Computed values

crystal  space group  method  result
ZrIrB4  Pbam  DFT (r2SCAN)  real permittivity ε′ at 633 nm 2.1; imaginary part of the dielectric function at 633 nm 17
LaCoGa3  I4mm  DFT (r2SCAN)  orbital-resolved DOS at E_F for La 5d (eV⁻¹ per La atom) 0.29; orbital-resolved DOS at E_F for La 4f (eV⁻¹ per La atom) 0.070; orbital-resolved DOS at E_F for Co 3d (eV⁻¹ per Co atom) 0.51; orbital-resolved DOS at E_F for Ga 4s (eV⁻¹ per Ga atom) 0.032; orbital-resolved DOS at E_F for Ga 4p (eV⁻¹ per Ga atom) 0.19
Mo4Co3  P6/mmm  DFT (r2SCAN)  bare Drude plasma energy 4.51 eV; unscreened plasma energy (minimum over polarisation directions) 4.09 eV; first (lowest) plasmon energy 10.68 eV; localised surface plasmon Q factor (−ε_1/ε_2) for 633 nm light 0.28; percentage of solar radiation absorbed by an opaque slab 31 %; daylight transmission at 10 nm thickness 14 %
HfAgB  Cmcm  DFT (r2SCAN)  bare Drude plasma energy 4.25 eV; unscreened plasma energy (minimum over polarisation directions) 2.23 eV; first (lowest) plasmon energy 16.29 eV; percentage of solar radiation absorbed by an opaque slab 48 %; daylight transmission at 10 nm thickness 29 %; hyperbolic window width 0.20 eV
LaMn2Si  R3m  DFT (r2SCAN)  K_0 67 GPa
Ca3Ag4In4  Immm  DFT (r2SCAN)  D(E_F) 0.44 per eV per atom
Cs2SiF6  Fm-3m  DFT (r2SCAN)  shortest Si–F bond length 1.70 Å; shortest Cs–F bond length 3.18 Å
Ca6N3I2Br  P-3m1  DFT (r2SCAN)  average volume per atom 22 Å³ per atom